Computed values

| crystal | space group | case | theory | remark | me* [m0] |
|---|---|---|---|---|---|
| Dy3CdO2B2H8Br4F | Pm, monoclinic | - | r2SCAN+rVV10, without spin-orbit coupling, over all directions | - | 0.66 |
| Al4CaO7 | C2/c, monoclinic | - | HSE06 with spin-orbit coupling where it matters, over all directions | - | 0.44 |
| Sr3ONF | Pnma, orthorhombic | - | r2SCAN, without spin-orbit coupling, over all directions | - | 0.57 |
| cristobalite-type BAsO4 | - | - | r2SCAN+rVV10 | - | 0.65 |
| CdGeO3 ilmenite | - | - | HSE06 with spin-orbit coupling where it matters, over all directions | - | 0.25 |
| Ga2AlIrO6 | P21/m | carriers: electrons | HSE06 with spin-orbit coupling where it matters, over all directions | - | 0.36 |
| ordered AlGe0.75Si0.25SbO6 | Pmm2, orthorhombic | - | r2SCAN+rVV10 | - | 0.35 |
| GeAs2O7 | P1, triclinic | - | r2SCAN+rVV10 | - | 0.48 |
| Ba6WH6O6 | R-3 | - | r2SCAN+rVV10 | - | 0.74 |
| TaBiSr2O6 | P21/c, monoclinic | - | r2SCAN+rVV10 | - | 0.58 |
| CaTa2O6 | Pnma | carriers: electrons | HSE06 with spin-orbit coupling where it matters, over all directions | - | 1.58 |
| Fe11TiP8O32 | P-1, triclinic | carriers: electrons | HSE06 with spin-orbit coupling where it matters, over all directions | without spin-orbit coupling | 23.06 |
| Zn3(BO3)2 | P-1 | - | r2SCAN+rVV10, without spin-orbit coupling, over all directions | - | 0.45 |
| Na3B3C20 | Pm-3n, cubic | - | r2SCAN, without spin-orbit coupling, over all directions | - | 1.93 |
| ZnCN2 | I-42d, tetragonal | - | r2SCAN meta-GGA | - | 0.79 |
| WSn4Ti15O40 | P1, triclinic | - | r2SCAN, without spin-orbit coupling, over all directions | - | 2.34 |